Computed values

At the DFT-r2SCAN level, URuGa5 [P4/mmm] (+2.4% shear strain between [110] and [001]) (remark: not the ground state; doubtful) shows a shearing stress (τ) of 1.822 GPa.